Calculated properties

Experiment gives AgGaO2 (α, R-3m) a band gap of 2.4 eV. DFT-HSE06 gives silver gallium oxide (AgGaO2) [I-42d, no. 122] a calculated energy band gap of 1.6 eV. r2SCAN+rVV10 predicts that Li3TaSeS3 [R3m, no. 160] has a CBM effective mass of 1.80 mₑ. r2SCAN shifted to the HSE06 gap gives LiBeBO3 [P-1, no. 2] a lowest photon energy with direct absorption coefficient α_dir ≥ 1 μm⁻¹ of 8.68 eV, a calculated offset of the absorption onset above the band gap of 0.53 eV, a lowest photon energy with direct absorption coefficient α_dir ≥ 10 μm⁻¹ of 8.89 eV, a direct absorption coefficient at 589 nm of 0.00 per μm and an ideal PCE at 0.5 μm absorber thickness (direct transitions only) of 0.0 %. DFT-r2SCAN predicts that CaYMgZn [F-43m, no. 216] has a plasma frequency of 4.44 eV, a r.m.s. Fermi speed of 5.19 ×10⁵ m/s and a figure of merit ρ_0λ of 13.6 ×10⁻¹⁶ Ω m². r2SCAN+rVV10 predicts that Hg2TeS [P-4m2] has an imaginary part of the dielectric constant due to interband transitions at 0.5 eV of 4.6, an imaginary part of the dielectric constant due to interband transitions at 0.75 eV of 4.4, an imaginary part of the dielectric constant due to interband transitions at 1 eV of 4.2, an imaginary part of the dielectric constant due to interband transitions at 1.25 eV of 4.2, an imaginary part of the dielectric constant due to interband transitions at 1.5 eV of 4.8 and an imaginary part of the dielectric constant due to interband transitions at 2 eV of 6.9. DFT-r2SCAN predicts that MgNbPd6 [P4/mmm, no. 123] has an imaginary part of the dielectric constant due to interband transitions at 3 eV of 20 and an imaginary part of the dielectric constant due to interband transitions at 5 eV of 7.0. r2SCAN with spin–orbit coupling predicts that Tl2YNpO6 [Fm-3m, no. 225] has an energy separation of the spin-split valence bands of 0.00 meV, a valence-band spin-splitting constant of 0.00 eV Å, a magnitude of the conduction-band spin splitting of 0.00 meV and a spin-splitting parameter α of the conduction band of 0.00 eV Å. r2SCAN+U predicts that NaV(HPO4)2 [C2/c, no. 15] has a formation energy of -2.3 eV/atom. r2SCAN+rVV10 shifted to the HSE06 gap predicts that C6H4CuN2O10 [C2/c, no. 15] has a long-wavelength index of refraction of 1.87, an electronic contribution to the dielectric constant of 3.49, a n(589 nm) of 1.94, a birefringence in the long-wavelength limit of 0.501, an optical birefringence at 589 nm of 0.573 and an Abbe number (ν_d) of 14. DFT-r2SCAN gives Ru2GaAl [Fm-3m, no. 225] a reflectivity at 450 nm of 39 %, a reflectivity at 550 nm of 23 %, a reflectivity at 633 nm of 47 % and a reflectivity at 650 nm of 57 %. DFT-r2SCAN gives LaNiSb [P63/mmc, no. 194] a shear modulus G of 34.4 GPa, an E-modulus of 91.1 GPa, a Poisson ratio (ν) of 0.33, a mass density of 7.42 g/cm³, an inverse volume compressibility of 85.0 GPa and an A^U of 0.40. r2SCAN+rVV10 shifted to the HSE06 gap gives C16H32Co3N6O16S2 [P-1, no. 2] a refractive index at 589 nm in a direction 23° from the b axis of 1.61, a refractive index (589 nm, nearly ⊥ bc plane) of 1.64 and a principal refractive index at 589 nm (axis inclined 6° to c) of 1.69. r2SCAN with spin–orbit coupling predicts that molybdenum nitride trichloride (MoNCl3) [P-1, no. 2] has an energy separation of the spin-split valence bands of 0.00 meV, a valence-band spin-splitting constant of 0.00 eV Å, a magnitude of the conduction-band spin splitting of 0.00 meV and a spin-splitting parameter α of the conduction band of 0.00 eV Å. r2SCAN+rVV10 shifted to the HSE06 gap predicts that defect chalcopyrite mercury indium selenide has an index of refraction at 589 nm for light polarized perpendicular to the c-axis of 3.02 and a refractive index n_c at 589 nm of 3.07. DFT-r2SCAN gives CuMnCr4Se8 [F-43m, no. 216] a g(E_F) of 0.27 per eV per atom. r2SCAN+rVV10 predicts that PbCdInCl5 [C2/c, no. 15] has a formation energy of -1.2 eV/atom.